crystal; system; method; remark; result
CF adsorbate on the (101) surface of α-cristobalite SiO2 with a single silanol coverage of 4.9 per nm²; molecular adsorption, coverage 0.61 nm⁻²; HSE06-D3//r²SCAN+rVV10; "the same calculation in r2SCAN+rVV10 missed its lab check; at best metastable, as a reacted form is lower in r2SCAN+rVV10"; adsorption energy (negative if bound) -0.33 eV
Al(Me-amd)(CH3)2 adsorbed on Cu(111); Me-amd: N,N'-dimethylacetamidinate; rev-vdW-DF2; this method missed its lab check; "adsorption energy (negative if bound) -0.95 eV; formation energy (against Al(s), CH4(g), NH3(g) and H2(g)) 3.64 eV"
Al(C2H5)3* on Al-terminated θ-CuAl2(001) with 21.9 Cu* per nm² already present; slab area 1.46 × 10⁻¹⁴ cm² per cell; optB88-vdW//rev-vdW-DF2; "the same calculation in rev-vdW-DF2 missed its lab check on clean surfaces; the surface itself rearranges; the layer rearranges into a lower form than its reference; an adsorbed state may be short-lived; the layer has a lower arrangement that the search missed; the layer is metastable"; "adsorption energy (negative if bound) -1.87 eV; change in adsorption energy from the clean surface (positive if weaker) -0.58 eV"
WCl5 on hydroxylated m-HfO2(-111) (2.3 terminal OH, 2.3 bridging OH, 2.3 H2O per nm²); molecular adsorption, coverage 0.76 nm⁻²; r²SCAN+rVV10; "not checked against measurements; a bond of the surface opens"; adsorption energy (negative if bound) -3.24 eV
SiH2 adsorbate on a clean RuAl(110) substrate; molecular adsorption, coverage 1.00 nm⁻²; vdW-DF2; "the same calculation in r2SCAN+rVV10 missed its lab check; at best metastable, as a reacted form is lower in r2SCAN+rVV10"; adsorption energy (negative if bound) -3.02 eV
RuO4 adsorbed on amorphous Si2N2O with 1.7 NH2, 3.4 OH and 3.4 NH per nm²; coverage 0.85 per nm², intact; r²SCAN+rVV10; "not checked against measurements; the gap nearly closes, so it's sensitive to the cell and method; one small patch, and a learned potential made the glass; the surface is metastable, as it has a lower form; at best metastable, as a reacted form is lower in r2SCAN+rVV10"; adsorption energy (negative if bound) -0.57 eV
cyclo[C(CCH2)CHCHCHCH] on Ru/Si-terminated RuSi(110) in the CsCl structure type; -; r²SCAN+rVV10//rev-vdW-DF2; the same calculation in rev-vdW-DF2 missed its lab check; "adsorption energy (negative if bound) -2.88 eV; formation energy (against CH4(g) and H2(g)) 8.53 eV"
RuH2(PF3)4/Ru(0001) adsorption system; -; rev-vdW-DF2; "this method missed its lab check; an adsorbed state has a lower form, perhaps behind a barrier; some starts fell apart, so it may be short-lived"; "adsorption energy (negative if bound) -0.66 eV; formation energy (against Ru(s), HF(g), PH3(g) and H2(g)) -8.39 eV"